La3PS6 in No. 36 / r2SCAN+rVV10 / electron effective mass along the a axis 2.1 m_e / me* along c 2.3 m_e / effective electron mass in the b direction 4.0 m_e
AlPSe in No. 11 / r2SCAN+rVV10 / effective electron mass in the b direction 0.12 m_e / me* (⊥ ab) 1.2 m_e / electron effective mass along the a axis 5.2 m_e
MgNiF6 in No. 148 / r2SCAN+U / me* (∥ ab) 14 m_e / me* along c 7.0 m_e
Ca4Ti4GeSi3O20 in No. 1 / r2SCAN meta-GGA / me* at 4° from b 0.80 m_e / electron effective mass at 4° from the normal to the bc plane 6.8 m_e / effective mass of electrons at an angle of 2° to the crystallographic c axis 8.8 m_e
CaInCr2O8 in No. 119 / r2SCAN+U / me* (∥ ab) 2.5 m_e / me* along c 2.2 m_e
Rb3Ag2HP4O14 in P-1 / r2SCAN meta-GGA / electron effective mass along the a axis 1.0 m_e
Rb2LuScS4 in No. 164 / r2SCAN+rVV10 / me* (∥ ab) 0.70 m_e / me* along c 1.9 m_e
Tl3(CO3)F in P63/m / r2SCAN meta-GGA / me* (∥ ab) 0.65 m_e / me* along c 2.1 m_e
Ba4PaIr3O12 in No. 166 / r2SCAN meta-GGA / me* (∥ ab) 17 m_e / me* along c 1.2 m_e
LiUBr4 in No. 12 / r2SCAN+rVV10 / effective electron mass in the b direction 0.78 m_e / electron effective mass at 6° from the a axis 1.1 m_e / electron mass 6° off the ab-plane normal 14 m_e
Zr2Sb2S7 in No. 44 / r2SCAN+rVV10 / electron effective mass along the a axis 0.45 m_e / effective electron mass in the b direction 2.3 m_e / me* along c 7.8 m_e
TlInCl4 in No. 141 / r2SCAN+rVV10 / me* (∥ ab) 0.65 m_e / me* along c 7.9 m_e
ZrVO4 in No. 109 / r2SCAN+U / me* (∥ ab) 1.7 m_e / me* along c 1.7 m_e
vanadium(IV) oxide in No. 14 / r2SCAN+U / conduction-band effective mass at 14° from [101] 1.9 m_e / effective electron mass in the b direction 4.7 m_e / conduction-band effective mass at 14° from [10−1] 16 m_e
SrLaAgTe3 in No. 12 / r2SCAN+rVV10 / me* along c 0.28 m_e / effective electron mass in the b direction 0.34 m_e / effective mass of electrons normal to the (100) plane 1.0 m_e
K2SrCdBiSb in Pmc21 / r2SCAN+rVV10 / electron effective mass along the a axis 0.064 m_e / me* along c 0.093 m_e / effective electron mass in the b direction 0.13 m_e